compound & space group & system & theory & result & experimental value \\
\hline
CuGe₂Hf₂PS & P4/nmm, #129 & - & PBEsol & density 9.42 g/cm³; energy above competing phases 5 meV/atom; states at Fermi level 0.17 per eV per atom & - \\
AsGe₆O₂₄RhZn₈ & P-1, #2 & NM calculation & r2SCANh & density 6.81 g/cm³ & - \\
F₄Li₂Mg & Fd-3m, #227 & - & r2SCAN+rVV10 & density 2.74 g/cm³; cohesive energy 4.63 eV/atom & - \\
Ba₂H₄Pd & P2₁/c, #14 & - & r2SCAN+rVV10 & density 5.15 g/cm³; energy above competing phases 18 meV/atom; cohesive energy 3.23 eV/atom & - \\
FNaO₃Sr₃ & I-43m, #217 & - & PBEsol & density 4.51 g/cm³ & - \\
MgSi2O5 & P2/c & - & r2SCAN & density 2.80 g/cm³; cohesive energy 6.17 eV/atom & - \\
N₁₈Ta₃₅W & P1, #1 & - & r2SCAN & density 15.72 g/cm³; energy above competing phases 20 meV/atom; cohesive energy 7.91 eV/atom; states at Fermi level 0.33 per eV per atom & - \\
Au₄BaO₈Sr & I-4, #82 & - & r2SCAN & density 9.20 g/cm³; energy above competing phases 4 meV/atom; cohesive energy 4.06 eV/atom & - \\
B₂O₆S & P2₁/c, #14 & - & r2SCAN+rVV10 & density 2.63 g/cm³; energy above competing phases 15 meV/atom; cohesive energy 5.63 eV/atom & - \\
Mo₃Ta₄Te₁₄ & P-62c, #190 & - & r2SCAN+rVV10 & density 8.04 g/cm³; energy above competing phases 27 meV/atom; cohesive energy 4.46 eV/atom & - \\
NiO₂ & R-3m, #166 & - & r2SCAN+U & density 4.89 g/cm³ & - \\
Bi₂O₄Zn & P2₁/c, #14 & - & r2SCAN+rVV10 & density 8.63 g/cm³; energy above competing phases 38 meV/atom; cohesive energy 3.99 eV/atom & - \\
Cd₃Cu₈GaGdGe₃Se₁₂Te₄ & Cm, #8 & - & r2SCANh & density 5.84 g/cm³; energy above competing phases 49 meV/atom & - \\
BaCu₂O₄ & P4/mnc, #128 & - & r2SCAN+U & density 4.95 g/cm³ & - \\
C₃ScZr₃ & P2/m, #10 & - & r2SCAN+rVV10 & density 5.65 g/cm³; energy above competing phases 24 meV/atom; cohesive energy 7.36 eV/atom; states at Fermi level 0.25 per eV per atom & - \\
ZrS2 & Pnma & - & r2SCAN+rVV10 & density 3.76 g/cm³; energy above competing phases 6 meV/atom; cohesive energy 5.83 eV/atom & ZrS2 (C6 (CdI2 type), P-3m1): density = 3.87 g/cm³ (298 K); ZrS2 (P-3m1): cohesive energy = 5.98 eV per atom (heats of formation) \\
In₄Zr₅ & P4/mmm, #123 & - & r2SCAN & density 7.62 g/cm³; energy above competing phases 23 meV/atom; cohesive energy 4.61 eV/atom; states at Fermi level 0.68 per eV per atom & - \\
Ba₄Cu₇O₁₄Y₂ & Cmmm, #65 & - & r2SCAN & density 6.13 g/cm³; energy above competing phases -1 meV/atom; cohesive energy 5.09 eV/atom; states at Fermi level 0.15 per eV per atom & - \\
Na₂O₁₁Ti₆ & C2/m, #12 & - & r2SCAN & density 3.95 g/cm³; energy above competing phases 70 meV/atom; cohesive energy 6.23 eV/atom & - \\
SrGd3YSi3O13 & P63 & - & r2SCAN & density 5.82 g/cm³; energy above competing phases -1 meV/atom; cohesive energy 6.82 eV/atom & - \\
BMo₇O₄₈PSi₁₅ & P1, #1 & - & r2SCAN+U & density 3.73 g/cm³ & - \\
BeZn₂ & P4/mmm, #123 & - & r2SCAN & density 5.69 g/cm³; cohesive energy 2.15 eV/atom; states at Fermi level 0.186 per eV per atom & - \\
AsCaRb & P4/nmm, #129 & - & r2SCAN+rVV10 & density 3.23 g/cm³; energy above competing phases -90 meV/atom; cohesive energy 3.08 eV/atom & - \\
BTi & Immm, #71 & - & r2SCAN & density 4.46 g/cm³; energy above competing phases 92 meV/atom; cohesive energy 6.24 eV/atom; states at Fermi level 0.41 per eV per atom & BTi (Pnma): density = 4.565 g/cm³ (X-ray density), cohesive energy = 279 kcal/mol (298 K) \\